At the HSE06 level, nadorite (PbSbO2Cl) shows a formation enthalpy of -1.28 eV/atom.
According to LDA, a 2D sheet of W2S3Te (No. 8) (3-layer) (remark: doubtful) has an ionization energy of 5.94 eV.
According to LDA, the (110) surface of Ta2NbRu2Cu (P4mm) (4.3 Å film) has a work function of 4.29 eV.
At the r2SCAN+D3(BJ) level, the Ta_Ti defect in TiHfSe3Te (No. 11) (1 of 4 replaced) shows a substitution energy of 1.20 eV.
According to PBEsol, Cu2O3 (No. 65) has an electronic density of states near the Fermi level (within about 0.4 eV) of 0.646 states/eV per atom, an electron spin polarization in an energy window around E_F of -2.33 % and a maximum local spin moment of 0.166 μ_B.
At the r2SCAN level, NbVO4 (No. 12) shows a computed energy band gap of 0.60 eV.
According to HSE06, the Ga_Co defect in Co3V (No. 221) (1 of 24 replaced) has an electronic density of states near the Fermi level (within about 0.4 eV) of 0.344 states/eV per atom.
At the MACE-MPA-0 (machine-learned potential) level, Pd3CoLa8 (No. 166) (remark: doubtful: it relaxed to a cell whose proportions differ from the given one's by over 8%) shows a shear modulus (VRH average) of 10.73 GPa, a Hill Young's modulus E_H of 28.77 GPa, a C11 of 45.17 GPa, a C12 of 24.71 GPa, a C13 of 24.58 GPa and a C33 of 34.40 GPa.
At the AM05 level, In4AuAgYb2 (No. 38) shows an electronic density of states near the Fermi level (within about 0.4 eV) of 0.343 states/eV per atom.
At the BEEF-vdW level, a neutral La-on-Sr antisite in Sr3LaFe4O12 (Im-3m) (40-atom cell) shows an electronic density of states near the Fermi level (within about 0.4 eV) of 0.352 states/eV per atom, a net spin magnetisation per cell of 27.63 μ_B and a maximum local spin moment of 2.917 μ_B.
At the r2SCAN level, a (100) slab of GaTi3C (No. 127) (8.7-Å-thick slab) shows an electronic density of states near the Fermi level (within about 0.2 eV) of 0.872 states/eV per atom.
At the r2SCAN level, a slab model of the (111) surface of Pb3Th (thickness ≈ 11 Å, In substituted for the outermost Pb) (remark: doubtful) shows a work function of 3.73 eV.
At the PBEsol level, the S_P defect (next to 3 Ta and 3 W) in MoW2TaP4 (No. 187) (1 of 16 replaced) shows a substitution energy of 0.44 eV.
At the GAM level, Sr3Ca3SnSi2 (P-62c) shows a cell volume per atom of 33.1 Å^3/atom.
At the LDA level, a (010) slab of SnSrS2 (No. 8) (11.7-Å-thick slab) (remark: doubtful: it includes the strain energy of another functional's geometry) shows a surface energy of 0.34 J m-2.
According to EAM (force field), Ni2Pt4Fe3 (No. 12) has a cell volume per atom of 12.4 Å^3/atom.
According to PBEsol, the P_Sb defect in La2AsSb (No. 166) (1 of 7 replaced) has a substitution energy of -0.43 eV.
According to r2SCAN, Ga4Cu2VZr (No. 99) has an a-axis lattice constant of 3.803 Å, a density of 7.504 g/cm³, an avg. NN distance r_NN of 2.598 Å and a mean interatomic distance between copper and its 12 nearest neighbouring atoms of 2.658 Å.
At the HSE06 level, HfSc4Y (No. 38) shows a computed energy band gap of 0.00 eV.
According to MS-PBEl, a (100) slab of ZnBa4O (No. 63) (10.2-Å-thick slab) has a work function of 2.11 eV.
At the PET-MAD-S 1.6 (machine-learned potential) level, Ta3Nb2Se4 (Cm) shows a formation enthalpy of -0.65 eV/atom.
According to PBEsol, tetragonal GdC2 has a magnetic moment of 2.30 μB/atom.
According to PBEsol, AgScTe2 (No. 164) has a bulk elastic modulus of 63 GPa.
According to PBEsol, Ge4Sn2STe5 (No. 8) (remark: doubtful: the cells may differ in a second way, such as a distortion that only some of them made, so their differences needn't come from the stated change) has a computed energy band gap of 0.28 eV.
According to SG4, the (100) surface of Sr3In2Sn2 (Immm) (11.4 Å film) has an electronic density of states near the Fermi level (within about 0.2 eV) of 0.875 states/eV per atom.
At the HSE06 level, a (100) slab of Pd3Pt2Fe4 (No. 12) (16.0-Å-thick slab) shows a computed energy band gap of 0.00 eV.
According to PBEsol, a (11-20) slab of InHf2C (No. 160) (4.9-Å-thick slab) has an electronic density of states near the Fermi level (within about 0.2 eV) of 0.771 states/eV per atom.
According to PBEsol, SnAgBa (No. 129) has a formation enthalpy of -0.48 eV/atom.
At the SevenNet-0 (machine-learned potential) level, a (100) slab of Zr2Sc6O (No. 12) (11.6-Å-thick slab) shows a surface energy of 1.13 J m-2.
At the r2SCAN level, a (100) slab of Ni5Fe2 (No. 12) (5.0-Å-thick slab) shows an electronic density of states near the Fermi level (within about 0.2 eV) of 1.015 states/eV per atom, an electron spin polarization in an energy window around E_F of -69.60 % and a maximum local spin moment of 3.035 μ_B.
According to HSE06, PtCoSe4 (No. 10) (remark: doubtful: it includes the strain energy of another functional's geometry) has a formation enthalpy of -0.38 eV/atom.
At the v2-sregTM level, Au4Pd4Ba3 (No. 121) (remark: doubtful: the average over energy may be far from the value at the Fermi level itself, and can even change the other way) shows an electronic density of states near the Fermi level (within about 0.4 eV) of 0.259 states/eV per atom.